NbPt₂ (Immm); r2SCAN; reflectance dip wavelength 560 nm; reflectivity at the dip 52 %
LiTlGa₂Cl₈ (R3̄); r²SCAN+rVV10; Vzz(Li) -0.011 ×10²¹ V/m²; asymmetry parameter of the electric field gradient at Li 0.00; Li quadrupolar coupling constant CQ (absolute value) 0.011 MHz; frequency of the uppermost Li NQR line 0.006 MHz; Vzz(Tl) 0.25 ×10²¹ V/m²; asymmetry parameter of the electric field gradient at Tl 0.00
TiIrAu (Cmcm); r2SCAN; imaginary part of the interband dielectric function at 0.5 eV 31; imaginary part of the interband dielectric function at 0.75 eV 19; imaginary part of the interband dielectric function at 1 eV 23; imaginary part of the interband dielectric function at 1.25 eV 24; imaginary part of the interband dielectric function at 1.5 eV 38; imaginary part of the interband dielectric function at 2 eV 27
Ca₂PdPt₃As₄ (P4̄m2); r2SCAN; average Bader volume per Ca atom 13.9 Å3; average Bader volume per Pd atom 19.4 Å3; average Bader volume per Pt atom 23.2 Å3; average Bader volume per As atom 18.8 Å3
V₂Rh (C2/m); r2SCAN; volume per atom 13.6 Å³ per atom
WMo₂Se₂S₄ (P3m1); r²SCAN+rVV10; average Bader volume per W atom 13.8 Å3; average Bader volume per Mo atom 12.6 Å3; average Bader volume per Se atom 24.2 Å3; average Bader volume per S atom 22.0 Å3
SrRh2IrGa4 (R-3m); r2SCAN; distance between the nearest iridium and gallium atoms 2.56 Å; distance between the nearest rhodium and gallium atoms 2.56 Å; distance between the nearest strontium and gallium atoms 3.21 Å
Sr₃MgCoO₆ (C2/c); r²SCAN+U; mean net atomic charge of Sr from Bader analysis 1.58 e; mean net atomic charge of Mg from Bader analysis 1.74 e; mean net atomic charge of Co from Bader analysis 1.60 e; mean net atomic charge of O from Bader analysis -1.35 e